According to DFT-LDA, VO (I-4m2) has a formation energy from the elements of -1.90 eV/atom. When VO (Fm-3m) is measured, the formation enthalpy is -432 kJ/mol (298 K).

At the SevenNet-0 (machine-learned potential) level, TaNbN2 (P3m1) shows a formation energy from the elements of -0.79 eV/atom.

At the GGA-PBE level, VW (Cmmm) shows a formation energy from the elements of -0.07 eV/atom.

According to GGA-PBEsol, Au4Ga7Al (Amm2) has a formation energy from the elements of -0.30 eV/atom.

At the GGA-PBEsol level, VMo3N4 (P-3m1) shows a formation energy from the elements of -0.80 eV/atom.

At the GGA-PBEsol level, LiAgIn2Te4 (I-4) shows a formation energy from the elements of -0.40 eV/atom.

At the rev-vdW-DF2 level, Sb4Se3Te3 (C2/m) shows a formation energy from the elements of -0.18 eV/atom.

According to r2SCAN+D4, In2GaAlSe6 (P-6m2) (remark: doubtful: it includes the strain energy of another functional's geometry) has a formation energy from the elements of -0.62 eV/atom.